First-principles data

We ran LDA on neutral interstitial Li (Liᵢ) in HfNbPtS₆ [P3m1] (supercell of 36 atoms) and found that its D(E) averaged from about 0.4 eV below to about 0.4 eV above E_F is 0.283 states/eV per atom.

When a neutral Sr monovacancy (V_Sr) (site 2 of 2) in Sr₃TiAl₂O₉ [P3̄m1] (relative to the pure elements, supercell of 45 atoms) is calculated with HSE06 (remark: doubtful: it includes the strain energy of another functional's geometry), the formation enthalpy is 10.89 eV.

We ran HISS on the (112̄0) surface plane of NiAgCu₂ [R3m] (5.3 Å thin film) (remark: doubtful: it includes the strain energy of another functional's geometry) and found that its specific surface energy is 0.99 J/m².

We ran LDA on Sb substituting for S in Mg6SSe5 [C2/m] (1 in 4) (remark: doubtful) and found that its total spin magnetic moment of the cell is 0.305 Bohr magnetons and its maximum local spin moment is 0.060 Bohr magnetons.

We ran DD-RSH-CAM on RbNa₂AsO₄ [I222] and found that its theoretical bandgap is 8.12 eV.

When the (100) surface of YbGa2Al2 [I4/mmm] (6.2 Å film) is calculated with HSE06, the theoretical bandgap is 0.00 eV.

We ran r2SCAN on Sn incorporated on the Ta sublattice (Sn_Ta) in TaNb₂Ge₆ [C222] (1 out of 4) and found that its energy of substitution is 4.23 eV.

When ScSb₅Se₃Te₆ [Cm] is calculated with MS1 (remark: doubtful: it includes the strain energy of another functional's geometry), the E_f is -0.37 eV/atom.

We ran mBEEF on the (010) surface of MgCdZnTe3 [Cm] (6.7 Å film) (remark: doubtful: it includes the strain energy of another functional's geometry) and found that its specific surface energy is 0.30 J/m².

We ran r²SCAN+D3(BJ)-ATM on the (010) surface of Ca2AlBiO6 [P21/c] (11.1 Å film) and found that its specific surface energy is 1.56 J/m².

When neutral Co on the Se site (Co_Se) in shandite Co₃Sn₂Se₂ [R3̄m] (supercell of 28 atoms) is calculated with HISS, the maximum local spin moment is 1.988 Bohr magnetons.

We ran PBEsol+DMFT on the (001) surface of FePtNi [C2] (10.6 Å film) and found that its maximum long-time d-shell magnetic moment in the paramagnetic phase is 2.845 Bohr magnetons and its maximum equal-time d-shell moment is 2.983 Bohr magnetons.

When the (101̄0) surface plane of BaPt₂CuGa₄ [R3̄m] (4.9 Å thin film) is calculated with r2SCAN (remark: doubtful), the D(E) averaged from about 0.2 eV below to about 0.2 eV above E_F is 0.379 states/eV per atom.

We ran PBEsol on a thin (100)-oriented layer of Nb₂Se (thickness of about 14 Å, with substitution of the outermost Nb by V) and found that its average distance from each atom to its closest neighbor is 2.630 Å, its geometric thickness (center to center of the outermost atoms) is 11.78 Å and its nearest-neighbour separation between a substitutional atom and the host film is 2.536 Å.

We ran mBEEF on the (100) surface plane of BaPtNiAl₅ [Imm2] (8.2 Å thin film) and found that its work function Φ is 3.89 eV.

We ran PET-OMat-S (machine-learned potential) on ordered CoGe₁.₅Si₀.₅ [Aem2] and found that its volume is 14.2 Å³/atom.